With DFT-r2SCAN, we obtain for Fr2NiSe2 [Immm] a r2SCAN gap without SOC of 0.73 eV.